Crystal	System	Method	Remark	Result
amorphous InGaZnO4 with a low mass density of 5.24 g cm⁻³	In atom (bonded to 5 O; 3.81 Å from the defect) at an O vacancy holding one H (charge +1; as H on metal; the missing O was bonded to 2 Ga and 1 Zn; nearest metals Ga at 1.7 Å, Zn at 1.8 Å, Ga at 2.8 Å, Zn at 3.4 Å and Ga at 3.7 Å)	LAK on r2SCAN geometries	such values missed their lab check, which had only other elements; a learned potential made the glass; the structure isn't a minimum in HSE06; includes a lasting rearrangement of the glass	C_Q (e²qQ/h) of ¹¹⁵In 153 MHz
a-In–Ga–Zn–O with cation ratio In:Ga:Zn = 5:1:3	In atom (bonded to 6 O; 3.64 Å from the defect) at an O vacancy holding one H (charge +1; as H on metal; the missing O was bonded to 3 In and 1 Zn; nearest metals Zn at 1.6 Å, In at 2.1 Å, In at 2.6 Å, Zn at 3.0 Å and In at 3.0 Å)	HSE06 on r2SCAN geometries	such values missed their lab check, which had only other elements; a learned potential made the glass	C_Q (e²qQ/h) of ¹¹⁵In 217 MHz
amorphous oxide of In and Ga in the atomic ratio 3:1	In atom (bonded to 5 O at 2.07 to 2.30 Å), pristine structure from quench run 4	r2SCAN with semicore states	such values missed their lab check, which had only other elements; a learned potential made the glass	C_Q (e²qQ/h) of ¹¹⁵In 318 MHz
amorphous In-Ga-Zn oxide (In:Ga:Zn = 2:1:1)	In atom (bonded to 5 O and 1 H; to 6 O without the defect; 1.98 Å from the defect) at an O vacancy holding one H (charge -1; as H on metal; the missing O was bonded to 2 In and 2 Zn; nearest metals Zn at 1.5 Å, In at 2.1 Å, In at 2.2 Å, Zn at 2.4 Å and In at 3.4 Å)	HSE06 on r2SCAN geometries	such values missed their lab check, which had only other elements; a learned potential made the glass; it may ionize in a larger cell; metals trap two of the electrons, and in HSE06 such forms are almost never as stable as charge +1	C_Q (e²qQ/h) of ¹¹⁵In -133 MHz
a-In–Ga–Zn–O with cation ratio In:Ga:Zn = 4:1:1	In atom (bonded to 5 O; 3.74 Å from the defect) at interstitial H (charge -1; as H on metal; nearest metals Zn at 1.6 Å, In at 1.8 Å, In at 3.0 Å, Ga at 3.2 Å and In at 3.2 Å)	r2SCAN	such values missed their lab check, which had only other elements; a learned potential made the glass; usually not the lowest form at this charge	C_Q (e²qQ/h) of ¹¹⁵In 320 MHz; electric field gradient asymmetry parameter 0.34
amorphous oxide of In and Ga in the atomic ratio 1:5	In atom (with a share of the trapped electrons; neighbours O at 2.23, 2.43, 2.44 and 2.44 Å; nearest metal Ga at 3.04 Å; 2.01 Å from the defect) at an O vacancy holding one H (charge -1; as H on metal; the missing O was bonded to 1 In and 2 Ga; nearest metals Ga at 1.9 Å, In at 2.0 Å, Ga at 2.4 Å, Ga at 3.4 Å and Ga at 3.6 Å)	HSE06 on r2SCAN geometries	such values missed their lab check, which had only other elements; a learned potential made the glass; metals trap two of the electrons, and in HSE06 such forms are almost never as stable as charge +1	C_Q (e²qQ/h) of ¹¹⁵In -314 MHz; electric field gradient asymmetry parameter 0.46
amorphous oxide of In and Zn in the atomic ratio 5:1	In atom (bonded to 6 O; to 5 O without the defect; 2.99 Å from the defect) at interstitial H (charge -1; as a hydroxyl; nearest metals In at 2.4 Å, In at 2.6 Å, In at 2.6 Å, In at 2.9 Å and In at 3.0 Å)	LAK on r2SCAN geometries	such values missed their lab check, which had only other elements; a learned potential made the glass; it may ionize in a larger cell; metals trap two of the electrons, and in HSE06 such forms are almost never as stable as charge +1; includes a lasting rearrangement of the glass; the sign means little, as η is near 1	C_Q (e²qQ/h) of ¹¹⁵In -65 MHz
a-In–Ga–Zn–O with cation ratio In:Ga:Zn = 3:1:1	In atom (bonded to 5 O and 1 H; to 6 O without the defect; 1.84 Å from the defect) at an O vacancy holding two H (charge 0; as two H on metals; the missing O was bonded to 3 In; nearest metals In at 2.0 Å, In at 2.2 Å, In at 2.5 Å, Zn at 2.6 Å and In at 3.6 Å)	HSE06 on r2SCAN geometries	such values missed their lab check, which had only other elements; a learned potential made the glass	C_Q (e²qQ/h) of ¹¹⁵In 130 MHz
a-In–Ga–Zn–O with cation ratio In:Ga:Zn = 10:1:1	In atom (bonded to 5 O; 2.57 Å from the defect) at interstitial H (charge -1; as a hydroxyl; nearest metals In at 2.4 Å, In at 2.5 Å, In at 2.6 Å, In at 2.7 Å and In at 2.9 Å)	HSE06 on r2SCAN geometries	such values missed their lab check, which had only other elements; a learned potential made the glass; the structure isn't a minimum in HSE06; it may ionize in a larger cell; metals trap two of the electrons, and in HSE06 such forms are almost never as stable as charge +1; includes a lasting rearrangement of the glass	C_Q (e²qQ/h) of ¹¹⁵In 243 MHz
a-In–Ga–Zn–O with cation ratio In:Ga:Zn = 3:1:2	In atom (bonded to 6 O; 3.82 Å from the defect) at an O vacancy holding two H (charge 0; as two H on metals; the missing O was bonded to 2 In, 1 Ga and 1 Zn; nearest metals In at 2.1 Å, In at 2.1 Å, Ga at 2.3 Å, Zn at 2.8 Å and Ga at 3.3 Å)	HSE06 on r2SCAN geometries	such values missed their lab check, which had only other elements; a learned potential made the glass; includes a lasting rearrangement of the glass	C_Q (e²qQ/h) of ¹¹⁵In -296 MHz
amorphous In2O3 (a-In2O3)	In atom (bonded to 5 O and 1 H; to 6 O without the defect; 2.32 Å from the defect) at an O vacancy holding one H (charge +1; as H on metal; the missing O was bonded to 4 In; nearest metals In at 1.9 Å, In at 2.2 Å, In at 2.3 Å, In at 2.5 Å and In at 3.7 Å)	LAK on r2SCAN geometries	such values missed their lab check, which had only other elements; a learned potential made the glass	C_Q (e²qQ/h) of ¹¹⁵In 276 MHz
amorphous oxide of In and Ga in the atomic ratio 1:1	In atom (bonded to 6 O; 2.70 Å from the defect) at interstitial H (charge +1; as a hydroxyl; nearest metals Ga at 2.4 Å, In at 2.7 Å, Ga at 3.0 Å, Ga at 3.0 Å and In at 3.1 Å)	HSE06 on r2SCAN geometries	such values missed their lab check, which had only other elements; a learned potential made the glass	C_Q (e²qQ/h) of ¹¹⁵In -219 MHz
a-In–Ga–Zn–O with cation ratio In:Ga:Zn = 5:1:6	In atom (bonded to 5 O; 2.40 Å from the defect) at interstitial H (charge -1; as a hydroxyl; nearest metals Zn at 2.1 Å, In at 2.4 Å, Zn at 2.5 Å, Zn at 2.6 Å and Zn at 2.9 Å)	HSE06 on r2SCAN geometries	such values missed their lab check, which had only other elements; a learned potential made the glass; the structure isn't a minimum in HSE06; it may ionize in a larger cell; metals trap two of the electrons, and in HSE06 such forms are almost never as stable as charge +1; includes a lasting rearrangement of the glass	C_Q (e²qQ/h) of ¹¹⁵In 256 MHz
amorphous In-Ga-Zn oxide (In:Ga:Zn = 2:1:2)	In atom (with a share of the trapped electrons; neighbours O at 2.11, 2.14, 2.18, 2.22 and 2.43 Å; nearest metal In at 2.79 Å; 3.56 Å from the defect) at an O vacancy holding one H (charge -1; as H on metal; the missing O was bonded to 1 In, 1 Ga and 1 Zn; nearest metals Ga at 1.9 Å, Zn at 1.9 Å, In at 2.2 Å, In at 3.5 Å and Ga at 3.5 Å)	LAK on r2SCAN geometries	such values missed their lab check, which had only other elements; a learned potential made the glass; it may ionize in a larger cell; metals trap two of the electrons, and in HSE06 such forms are almost never as stable as charge +1	C_Q (e²qQ/h) of ¹¹⁵In -164 MHz; electric field gradient asymmetry parameter 0.76
a-In–Ga–Zn–O with cation ratio In:Ga:Zn = 3:2:1	In atom (neighbours O at 2.07, 2.10, 2.11, 2.13 and 2.34 Å; nearest metal Zn at 2.94 Å; 2.56 Å from the defect) at interstitial H (charge +1; as a hydroxyl; nearest metals In at 2.6 Å, Ga at 2.6 Å, In at 2.8 Å, In at 3.1 Å and In at 3.1 Å)	r2SCAN	such values missed their lab check, which had only other elements; a learned potential made the glass; includes a lasting rearrangement of the glass	C_Q (e²qQ/h) of ¹¹⁵In 108 MHz; electric field gradient asymmetry parameter 0.66